{"formula": "Ti6Cr2C3N5", "sg": "P1", "xc": "HSE", "density of states within about 0.4 eV of the Fermi level [states/eV per atom]": 0.183, "spin polarisation near the Fermi level [%]": -37.68, "largest spin moment on one atom [μB]": 2.403}
{"formula": "ZnCdGaNO2", "sg": "P21", "xc": "r²SCAN", "volume [Å³/atom]": 13.0}
{"formula": "NbSe5", "case": "sheet", "xc": "GGA-PBEsol", "lattice constant a [Å]": 3.460, "lattice constant b [Å]": 12.43, "height between the outermost atoms [Å]": 4.646}
{"formula": "YHBrI", "case": "neutral point defect V_{Y} in a sheet, 36-atom cell", "xc": "r2SCAN+rVV10", "net spin moment of the cell [μB]": 3}